Simulation summary

## MnGa15As15Se (R3m)
HSE results
theoretical band gap: 1.29 eV

## Al2SeS (R3m)
HSE results
theoretical band gap: 2.53 eV